DFT results

Q: What does ωB97X-D3(BJ) give for MoOCl2F2 + HF → MoOClF3 + HCl (gas-phase protonolysis)?
A: The Mo-Cl distance (reacting bond in the first reactant) is 2.26 Å, the Mo-Cl Mayer bond order (reacting bond in the first reactant) is 1.05, the Hirshfeld charge on the Mo in the first reactant is 0.96 e, the H-F distance (reacting bond in the second reactant) is 0.93 Å and the H-F Mayer bond order (reacting bond in the second reactant) is 0.97.

Task: estimate the HSE06-D3(BJ)//r2SCAN+rVV10 result for the etch step *GaCl + *N + HF(g) + H2O(g) → *GaCl-F + *N-H + H2O(g), where F is shared with Ga and Ga (HF splitting its H-F bond over GaCl and N, with H2O as the proton's relay) on GaN(0001) with Cl:Ga(top) = 3:4 (initial N site coordination: 4 Ga at 1.93/1.94/1.95/1.98 Å, A_cell = 1.05 nm²) (remark: not checked against measurements; a higher saddle may lie on the way; other bonds change too; the polar slab has an unscreened field; the product isn't quite the equation's; the saddle covers only a later part of the step; the saddle covers only part of the step).
Answer: reverse barrier (from the adsorbed products) 0.88 eV

Q: What does r2SCAN molecular dynamics give for the recoil ejection of Br from the surface of reconstructed bare monoclinic HfO2(001) with O then replaced by 2 Br at 0.9 per nm² (Br atom 0.69 Å below the topmost atom, with 3 Br-Hf bonds to the surface, recoil along the outward surface normal, 1.06 nm² cell, 0 K) (remark: not checked against measurements; from the kinematics of one elastic head-on hit from behind, so not a sputtering threshold)?
A: The minimum He ion energy to give the threshold recoil is 33.4 eV, the minimum Ne ion energy to give the threshold recoil is 9.42 eV, the minimum Ar ion energy to give the threshold recoil is 6.82 eV, the minimum Kr ion energy to give the threshold recoil is 6.07 eV, the minimum Xe ion energy to give the threshold recoil is 6.45 eV and the minimum electron energy to give the threshold recoil is 187 keV.

Q: What does DFT-r2SCAN give for interstitial K in amorphous Ru37Ta37N26 (starting positions at the largest voids, after relaxation, mean over sites) (remark: a learned potential made the glass)?
A: The Bader charge of K (at rest) is 0.65 e, the Bader volume of K (at rest) is 14.0 Å³, the magnetic moment of K (at rest) is 0 μB and the distance from K to its nearest atom (at rest) is 2.47 Å.

Q: What does r2SCAN+rVV10 give for the added Ni atom (originally bonded to 3 Ni) carrying 3 PF3 on Ni(111) with a single adatom (simulation cell with a 1.30 nm² cross-section parallel to the surface) (remark: a state may be metastable)?
A: The Bader charge of the Ni atom is -0.04 e, the total Bader charge of the ligands is -0.28 e, the outward displacement of the Ni atom is 0.26 Å, the length of the Ni atom's shortest bond to the surface is 2.47 Å and the number of the Ni atom's remaining bonds to the surface is 3.

Q: What does harmonic transition-state theory on RPBE//rev-vdW-DF2 give for Si2H6* → SiH3SiH2* + H* on Mo(110) already carrying 6.2 × 10¹⁴ I adatoms/cm² (1.12 nm² of surface per periodic cell) (remark: it may split as it lands; the saddle is mainly another motion than the bond's breaking; may be too fast, as any rise to the separated fragments isn't counted; a reactant or product has no intact minimum; the reactant is unbound in this method, so this means little)?
A: The log10 of the forward rate constant in s⁻¹ (200 °C) is 3.9, the log10 of the forward rate constant in s⁻¹ (300 °C) is 5.1 and the log10 of the forward rate constant in s⁻¹ (400 °C) is 6.0.

Task: estimate the r2SCAN+rVV10 result for a Ga atom (bonded to 3 Cl, and to O of the surface) of intact adsorbed Ga2Cl6 on (101) surface of α-cristobalite SiO2 with a single-silanol density of 4.9 nm⁻² (adsorbate coverage of 0.61 per nm²) (remark: partly dissociated, with a bond stretched by over 18%).
Answer: shortest bond length Ga-Cl 2.11 Å, longest bond length Ga-Cl 2.27 Å, bond length Ga-O (to the surface) 1.98 Å and height above the adsorbate-free surface's top heavy atom 1.6 Å

Q: What does TASK on r2SCAN+rVV10 geometries give for a short-circuited Pt(111)/wurtzite Al0.67Sc0.33N(0001)/Pt(111) capacitor (8 cation planes thick, ordered alloy with zigzag chains of the rarer cation, fcc Pt strained to fit the film, abrupt single-domain model, with Sc in place of all the outermost cations at its top interface, polarized toward the top interface) (remark: not checked against measurements)?
A: The out-of-plane electric field in the film (negative if it opposes the polarization) is 6.7 MV/cm.

Q: What does r2SCAN+rVV10 give for a freestanding (100)-oriented nonpolar Pbcn ZrO2 thin film with a thickness of 6 cation layers (indices for (a, b, c) = (5.0, 5.6, 5.2) Å, substitutional NH on O sites, 1 per 29 Å² on each side) (remark: not checked against measurements; the Pbcn crystal isn't quite a minimum; the bare film is only metastable; it may have no barrier to the lower form; sensitive to the arrangement of H; only metastable)?
A: The change in ionisation energy from the bare film (from the bulk band edge, mean of both faces) is -1.18 eV.

Task: estimate the DFT-HSE06 result for the Al_Si substitutional defect near the SiO2/Al0.25Ga0.75N interface, polar-face model (Al0.25Ga0.75N(000-1)/a-SiO2, N face, interface 2, 5.7 Å into a-SiO2, site coordinated by 4 O) (remark: one site in one model; a metastable level; this method missed its lab check; includes rebonding).
Answer: mass-weighted displacement ΔQ between the charge states (+1/0) 11.9 amu^½ Å

Task: estimate the ωB97X-D3(BJ) result for MoO2(CH3O)Br + CH3OH → MoO2(CH3O)2 + HBr (gas-phase protonolysis).
Answer: reaction entropy at 298 K and 1 bar -20.2 J/(mol K) and zero-point contribution to the reaction enthalpy -11.3 kJ/mol

Task: estimate the optB88-vdW//rev-vdW-DF2 result for the N2H4* → 2 NH2* reaction on the (111) facet of Ir carrying 1.2 EtCp ligands per nm² (1.61 nm² of surface per periodic cell) (remark: the same calculation in rev-vdW-DF2 missed its lab check on clean surfaces' barriers).
Answer: activation barrier from the adsorbed reactant 0.35 eV and reverse activation barrier from the separately adsorbed products 1.39 eV

Q: What does DFT-r2SCAN give for interstitial Ni in Si-rich a-SiN:H (13 at.% H) (charge state q = -1, lowest-energy site per supercell, averaged over supercells) (remark: this method missed its lab check; the glass is a bond-switching model; charge or spin leaves the guest in some cells)?
A: The distance from Ni to its nearest atom is 1.88 Å.

Q: What does RPBE-D3(0) on r2SCAN+rVV10 geometries give for a single S atom interacting with a perfect free-standing monolayer of 1H-WSe2 (remark: barely checked against measurements; a lower state that displaces an atom of the sheet isn't counted)?
A: The binding energy (at its deepest site, against the free atom, positive if bound) is 1.69 eV.

Task: estimate the r2SCAN on HSE06 geometries result for substitutional Y on the Zr site in zircon-type ZrSiO4 (charge +1, spin 1, about C1 symmetry, nucleus: Si with 4 O at 1.60 to 1.66 Å, 3.54 Å from the atom with the most spin).
Answer: net spin on the atom (in its Voronoi cell) -0.009 electrons

Task: estimate the DFT-r2SCAN result for substitutional Be on the Hf site in hafnium nitride (HfN) (space group Fm-3m, cubic) (remark: not checked against measurements).
Answer: solution energy (against bulk Be and bulk Hf) 2.33 eV